Crystal, Space group, Theory, Result
ordered GdOBr₀.₅Cl₀.₅, "P4mm, no. 99", r2SCAN+rVV10 shifted to the HSE06 gap, refractive index at 589 nm (across c) 2.04; refractive index at 589 nm (along c) 1.99
Ag1 Se4 Tl2 V1, "Fddd, no. 70", r2SCAN+rVV10, quadrupole coupling size (V) 3.18 MHz; highest NQR line (V) 0.673 MHz; field gradient Vzz (Se) 9.79 ×10²¹ V/m²; field gradient's asymmetry (Se) 0.09